Calculated properties

| Formula | Symmetry | Functional | Mean Bader basin volume (Ba) [Å³] | Mean Bader basin volume (Pt) [Å³] | Mean Bader basin volume (Cu) [Å³] | Mean Bader basin volume (Ga) [Å³] |
|---|---|---|---|---|---|---|
| Ba2Pt3CuGa4 | P-4m2 | DFT (r2SCAN) | 24.2 | 26.5 | 17.0 | 16.1 |